DFT results

Q: What does scalar-relativistic CCSD(T) give for an isolated system of one neutral magnesium atom and one neutral manganese atom (lowest electronic state found, relative to the separate atoms) (remark: not checked against measurements)?
A: The interaction energy at a separation of 0.15 Å is 10315.9 eV, the interaction energy at a separation of 0.2 Å is 5878.5 eV, the interaction energy at a separation of 0.25 Å is 3708.7 eV, the interaction energy at a separation of 0.3 Å is 2523.1 eV, the interaction energy at a separation of 0.35 Å is 1714.0 eV and the interaction energy at a separation of 0.4 Å is 1185.1 eV.

Task: estimate the scalar-relativistic CCSD(T) result for an isolated pair of neutral Ti and Sn atoms (lowest electronic state found, relative to the separate atoms) (remark: not checked against measurements).
Answer: interaction energy at a separation of 0.25 Å 11233.7 eV, interaction energy at a separation of 0.3 Å 7277.3 eV, interaction energy at a separation of 0.35 Å 4903.3 eV, interaction energy at a separation of 0.4 Å 3436.9 eV, interaction energy at a separation of 0.45 Å 2490.2 eV and interaction energy at a separation of 0.5 Å 1856.7 eV

Q: What does scalar-relativistic PBE0 give for an isolated pair of neutral He and Y atoms (lowest electronic state found, relative to the separate atoms) (remark: not checked against measurements)?
A: The interaction energy at a separation of 0.3 Å is 705.3 eV, the interaction energy at a separation of 0.35 Å is 510.4 eV, the interaction energy at a separation of 0.4 Å is 377.0 eV, the interaction energy at a separation of 0.45 Å is 281.3 eV, the interaction energy at a separation of 0.5 Å is 211.8 eV and the interaction energy at a separation of 0.6 Å is 124.5 eV.

Q: What does scalar-relativistic r2SCAN give for an isolated pair of neutral Kr and Mo atoms (lowest electronic state found, relative to the separate atoms) (remark: not checked against measurements)?
A: The interaction energy at a separation of 0.7 Å is 737.7 eV, the interaction energy at a separation of 0.8 Å is 464.8 eV, the interaction energy at a separation of 0.9 Å is 300.5 eV, the interaction energy at a separation of 1 Å is 195.9 eV, the interaction energy at a separation of 1.1 Å is 129.4 eV and the interaction energy at a separation of 1.2 Å is 86.20 eV.

Task: estimate the scalar-relativistic LDA result for an isolated pair of neutral He and Kr atoms (lowest electronic state found, relative to the separate atoms) (remark: the same calculation in r2SCAN missed its lab check on noble gases' repulsion below 80 eV).
Answer: interaction energy at a separation of 1.3 Å 9.481 eV, interaction energy at a separation of 1.4 Å 6.832 eV, interaction energy at a separation of 1.5 Å 4.877 eV, interaction energy at a separation of 1.6 Å 3.445 eV, interaction energy at a separation of 1.8 Å 1.662 eV and interaction energy at a separation of 2 Å 0.760 eV

Q: What does scalar-relativistic LDA give for an isolated system of one neutral fluorine atom and one neutral vanadium atom (lowest electronic state found, relative to the separate atoms) (remark: not checked against measurements)?
A: The interaction energy at a separation of 0.9 Å is 43.55 eV, the interaction energy at a separation of 1 Å is 24.31 eV, the interaction energy at a separation of 1.1 Å is 11.85 eV, the interaction energy at a separation of 1.2 Å is 3.865 eV, the interaction energy at a separation of 1.3 Å is -1.025 eV and the interaction energy at a separation of 1.4 Å is -3.886 eV.

Task: estimate the scalar-relativistic r2SCAN result for an isolated system of one neutral yttrium atom and one neutral molybdenum atom (lowest electronic state found, relative to the separate atoms) (remark: not checked against measurements).
Answer: interaction energy at a separation of 1.3 Å 46.08 eV, interaction energy at a separation of 1.4 Å 27.81 eV, interaction energy at a separation of 1.5 Å 16.17 eV, interaction energy at a separation of 1.6 Å 8.889 eV, interaction energy at a separation of 1.8 Å 1.833 eV and interaction energy at a separation of 2 Å -0.755 eV

Task: estimate the scalar-relativistic PBE0 result for an isolated system of one neutral magnesium atom and one neutral vanadium atom (lowest electronic state found, relative to the separate atoms) (remark: not checked against measurements).
Answer: interaction energy at a separation of 1 Å 64.90 eV, interaction energy at a separation of 1.1 Å 42.15 eV, interaction energy at a separation of 1.2 Å 27.85 eV, interaction energy at a separation of 1.3 Å 18.91 eV, interaction energy at a separation of 1.4 Å 13.13 eV and interaction energy at a separation of 1.5 Å 9.206 eV

Task: estimate the scalar-relativistic PBE0 result for an isolated pair of neutral As and Cs atoms (lowest electronic state found, relative to the separate atoms) (remark: not checked against measurements).
Answer: interaction energy at a separation of 0.7 Å 881.5 eV, interaction energy at a separation of 0.8 Å 535.8 eV, interaction energy at a separation of 0.9 Å 334.2 eV, interaction energy at a separation of 1 Å 217.1 eV, interaction energy at a separation of 1.1 Å 145.8 eV and interaction energy at a separation of 1.2 Å 99.54 eV

Task: estimate the scalar-relativistic r2SCAN result for an isolated pair of neutral Be and Ar atoms (lowest electronic state found, relative to the separate atoms) (remark: not checked against measurements).
Answer: interaction energy at a separation of 2.2 Å 0.827 eV, interaction energy at a separation of 2.4 Å 0.542 eV, interaction energy at a separation of 2.6 Å 0.345 eV, interaction energy at a separation of 2.8 Å 0.211 eV, interaction energy at a separation of 3 Å 0.123 eV and interaction energy at a separation of 3.25 Å 0.058 eV

Q: What does scalar-relativistic LDA give for an isolated system of one neutral magnesium atom and one neutral chlorine atom (lowest electronic state found, relative to the separate atoms) (remark: not checked against measurements)?
A: The interaction energy at a separation of 0.125 Å is 10352.4 eV, the interaction energy at a separation of 0.15 Å is 7598.6 eV, the interaction energy at a separation of 0.2 Å is 4429.0 eV, the interaction energy at a separation of 0.25 Å is 2780.1 eV, the interaction energy at a separation of 0.3 Å is 1863.0 eV and the interaction energy at a separation of 0.35 Å is 1322.8 eV.

Q: What does scalar-relativistic CCSD(T) give for an isolated system of one neutral argon atom and one neutral yttrium atom (lowest electronic state found, relative to the separate atoms) (remark: not checked against measurements)?
A: The interaction energy at a separation of 0.8 Å is 314.2 eV, the interaction energy at a separation of 0.9 Å is 208.2 eV, the interaction energy at a separation of 1 Å is 138.9 eV, the interaction energy at a separation of 1.1 Å is 94.96 eV, the interaction energy at a separation of 1.2 Å is 66.63 eV and the interaction energy at a separation of 1.3 Å is 46.49 eV.

Task: estimate the scalar-relativistic MP2 result for an isolated pair of neutral P and Sr atoms (lowest electronic state found, relative to the separate atoms) (remark: not checked against measurements).
Answer: interaction energy at a separation of 1.8 Å 5.008 eV, interaction energy at a separation of 2 Å 1.742 eV and interaction energy at a separation of 2.2 Å 0.277 eV

Task: estimate the scalar-relativistic r2SCAN result for an isolated system of one neutral boron atom and one neutral bromine atom (lowest electronic state found, relative to the separate atoms) (remark: not checked against measurements).
Answer: interaction energy at a separation of 0.9 Å 57.88 eV, interaction energy at a separation of 1 Å 35.24 eV, interaction energy at a separation of 1.1 Å 20.18 eV, interaction energy at a separation of 1.2 Å 10.39 eV, interaction energy at a separation of 1.3 Å 4.164 eV and interaction energy at a separation of 1.4 Å 0.280 eV

Q: What does scalar-relativistic CCSD(T) give for an isolated system of one neutral bromine atom and one neutral tellurium atom (lowest electronic state found, relative to the separate atoms) (remark: not checked against measurements)?
A: The interaction energy at a separation of 0.35 Å is 7319.5 eV, the interaction energy at a separation of 0.4 Å is 5123.8 eV, the interaction energy at a separation of 0.8 Å is 556.1 eV, the interaction energy at a separation of 0.9 Å is 343.7 eV, the interaction energy at a separation of 1 Å is 220.1 eV and the interaction energy at a separation of 1.1 Å is 145.5 eV.

Q: What does scalar-relativistic ωB97M-V give for an isolated system of one neutral aluminum atom and one neutral xenon atom (lowest electronic state found, relative to the separate atoms) (remark: not checked against measurements)?
A: The interaction energy at a separation of 0.6 Å is 790.3 eV, the interaction energy at a separation of 0.7 Å is 487.1 eV, the interaction energy at a separation of 0.8 Å is 304.4 eV, the interaction energy at a separation of 0.9 Å is 197.8 eV, the interaction energy at a separation of 1 Å is 134.4 eV and the interaction energy at a separation of 1.1 Å is 94.71 eV.